Computed values

| compound | system | functional | remark | result |
|---|---|---|---|---|
| amorphous Si2N2O with 1.7 NH2, 3.4 OH and 3.4 NH per nm² | etch step (*O)SiF3 + HF(g) → *OH + SiF4(g) (HF breaking the last Si-O back bond, with a neighbouring group of the surface as the proton's relay; once the site has reacted with 2 HF; the site also has a dative bond to *NH2), at the Si that starts bonded to F at 1.64, F at 1.64, F at 1.67, N at 1.74 and O at 1.77 Å, whose 1.77 Å bond breaks, 1.18 nm² cell | HSE06-D3(BJ)//r²SCAN+rVV10 | its edge-sharing tetrahedra may be unusually reactive; one patch of a glass that a learned potential made; one site of one small amorphous model; other bonds change too; the reference surface relaxed to a lower form; the surface is metastable, as it has a lower form | calculated band gap E_g of the thin slab after reaction (surface states included, any gas-phase product removed) 4.84 eV; E_HOMO of the reacted slab (E_vac = 0, any gas product removed) -5.65 eV; lowest unoccupied eigenvalue of the reacted slab, referenced to the vacuum level, with no gas-phase products present -0.81 eV |
| Ge(111), with one H on each top Ge atom | etch step (*Ge)2GeH2 → the surface without it + GeH2(g) (GeH2 leaving; once the site has reacted with 1 H2), 1.25 nm² cell | r²SCAN+rVV10 | includes the relief of any strain from the step before; its k-points omit Γ, so the gap may be too wide | calculated band gap E_g of the thin slab after reaction (surface states included, any gas-phase product removed) 0.41 eV |
| Si(110) with a single hydrogen atom chemisorbed on each first-layer silicon atom | etch step I2(g) → I (on a further Si) + I (on a further Si), with the surface's Si-Si parted, and Si-H formed (the first reaction of I2 near the Si-Si back bond of (*Si)(*SiH)2SiI), A_cell = 1.25 nm² | r²SCAN+rVV10 | its k-points omit Γ, so the gap may be too wide | calculated pre-reaction bandgap of the thin slab with surface states 2.07 eV; calculated thin-slab band gap including surface states with the products adsorbed 1.13 eV |
| β-Si3N4(0001) (NH2: 6.0/nm², NH: 6.0/nm²) | reaction N-H* + B(OiPr)3 → N-B(OiPr)2* + iPrOH (first ligand exchange), A_cell = 1.50 nm² | HSE06-D3(BJ)//r²SCAN+rVV10 | - | calculated pre-reaction bandgap of the thin slab with surface states included 4.14 eV; slab HOMO energy vs. vacuum before reaction -4.87 eV; vacuum-referenced LUMO level of the slab prior to the reaction -0.73 eV; calculated band gap of the thin slab at the transition state (surface states included) 4.23 eV; calculated band gap of the thin slab after the reaction step (surface states included, any gas-phase product removed) 4.12 eV; post-reaction HOMO level of the slab relative to E_vac (any gaseous by-product removed) -4.88 eV |
| Si0.5Ge0.5(100)-(2×1), with one H on each dimer atom | etch step (*Si)GeF3 + HF(g) → *SiH + GeF4(g) (HF breaking the last Ge-Si back bond; once the site has reacted with 2 HF), at the Ge that starts bonded to F at 1.73, F at 1.75, F at 1.75 and Si at 2.39 Å, whose 2.39 Å bond breaks, 1.22 nm² cell | HSE06-D3(BJ)//r²SCAN+rVV10 | its k-points omit Γ, so the gap may be too wide; one random arrangement of the alloy | calculated pre-reaction bandgap of the thin slab with surface states 2.22 eV; slab HOMO energy vs. vacuum before the reaction step -5.88 eV; E_LUMO − E_vac of the slab before reaction -3.66 eV; calculated thin-slab band gap including surface states at the transition state 2.08 eV |
| α-cristobalite SiO2(101) slab with 4.9 single Si–OH groups per square nanometer of surface | reaction O-H* + Si(OMe)4 + MeNH2 → O-Si(OMe)3* + MeOH + MeNH2 (first ligand exchange), A_cell = 1.63 nm² | HSE06-D3(BJ)//r²SCAN+rVV10 | - | calculated pre-reaction bandgap of the thin slab with surface states included 7.75 eV; slab HOMO energy vs. vacuum before reaction -9.20 eV; vacuum-referenced LUMO level of the slab prior to the reaction -1.44 eV; calculated band gap of the thin slab after the reaction step (surface states included, any gas-phase product removed) 7.33 eV; post-reaction HOMO level of the slab relative to E_vac (any gaseous by-product removed) -8.16 eV; vacuum-aligned lowest empty level of the slab after reaction and purge of any gaseous product -0.82 eV |
| diamond(100)(2×1) with a single H on every dimer atom | etch step (*C)2(*CH)CH + H2O(g) → (*C)(*CH)CH(OH) + *CH (H2O breaking the C-C back bond), A_cell = 1.01 nm² | HSE06-D3(BJ)//r²SCAN+rVV10 | its k-points omit Γ, so the gap may be too wide | calculated pre-reaction bandgap of the thin slab with surface states 4.62 eV; slab HOMO energy vs. vacuum before the reaction step -5.11 eV; E_LUMO − E_vac of the slab before reaction -0.49 eV; calculated thin-slab band gap including surface states at the transition state 3.23 eV; calculated thin-slab band gap including surface states with the products adsorbed 4.30 eV |
| clean rutile GeO2(110) surface | etch step *GeBr2 + HBr(g) → *GeBr2-Br + H (on 1 O) (HBr splitting its H-Br bond; once the site has reacted with 2 HBr), A_cell = 1.07 nm² | HSE06-D3(BJ)//r²SCAN+rVV10 | sensitive to the slab's thickness | calculated pre-reaction bandgap of the thin slab with surface states 3.37 eV; slab HOMO energy vs. vacuum before the reaction step -8.19 eV; E_LUMO − E_vac of the slab before reaction -4.82 eV; calculated thin-slab band gap including surface states at the transition state 2.34 eV |
| chlorinated α-Al2O3(0001) carrying 5.1 terminal Cl and 5.1 μ-OH groups per nm² | reaction O-H* + InMe3 → O-InMe2* + CH4 (first ligand exchange), A_cell = 1.37 nm² | HSE06-D3(BJ)//r²SCAN+rVV10 | - | calculated pre-reaction bandgap of the thin slab with surface states included 6.88 eV; slab HOMO energy vs. vacuum before reaction -9.46 eV; vacuum-referenced LUMO level of the slab prior to the reaction -2.58 eV; calculated band gap of the thin slab after the reaction step (surface states included, any gas-phase product removed) 5.50 eV; post-reaction HOMO level of the slab relative to E_vac (any gaseous by-product removed) -8.33 eV; vacuum-aligned lowest empty level of the slab after reaction and purge of any gaseous product -2.82 eV |
| amorphous HfO2 with 6.7 OH per nm² | reaction O-H* + HfCp(NMe2)3 → O-Hf(C5H5)(NMe2)2* + HNMe2 (first ligand exchange), 1.19 nm² cell | HSE06-D3(BJ)//r²SCAN+rVV10 | one patch of a glass that a learned potential made | calculated pre-reaction bandgap of the thin slab with surface states included 5.28 eV; slab HOMO energy vs. vacuum before reaction -6.39 eV; vacuum-referenced LUMO level of the slab prior to the reaction -1.11 eV; calculated band gap of the thin slab after the reaction step (surface states included, any gas-phase product removed) 3.57 eV; post-reaction HOMO level of the slab relative to E_vac (any gaseous by-product removed) -5.09 eV; vacuum-aligned lowest empty level of the slab after reaction and purge of any gaseous product -1.52 eV |
| fluorinated Ia-3 In2O3(111) carrying 10.1 F per square nanometre | etch step *InF3 + HF(g) → *InF3-F + H (on 1 O) (HF splitting its H-F bond), at a site with one In that starts bonded to O at 2.09, O at 2.17, O at 2.29, F at 2.11, F at 2.16 and F at 2.24 Å, 1.78 nm² cell | HSE06-D3(BJ)//r²SCAN+rVV10 | a surface atom is also pulled from its site; one edge is a state of the slab's back; the surface has many forms, and lower ones may exist | calculated thin-slab band gap including surface states with the products adsorbed 2.54 eV |